Crystal	Method	Distance to the convex hull [meV/atom]	Crystal density [g/cc]
alpha-MnB2O4	r2SCAN+U	20	4.00